Simulation summary

An O atom (bonded to 1 In, 1 Ga and 1 Zn; 3.65 Å from the defect) at an O vacancy holding one H (charge -1; as H on metal; the missing O was bonded to 2 In, 1 Ga and 1 Zn; nearest metals Zn at 1.6 Å, Ga at 2.2 Å, In at 2.4 Å, Ga at 3.1 Å and In at 3.3 Å) in amorphous InGaZnO4 (a-InGaZnO4) was studied in DFT (r2SCAN) (remark: not checked against measurements; a learned potential made the glass; metals trap two of the electrons, and in HSE06 such forms are almost never as stable as charge +1; without the cell's charged background, about 0.2 eV higher per unit of positive charge; with the core hole its sign may differ), where its initial-state ΔBE(O 1s) vs. the O mean in the defect-free film equals -0.28 eV and its O 1s BE shift (initial state only, same atom, defective minus pristine) equals -0.01 eV.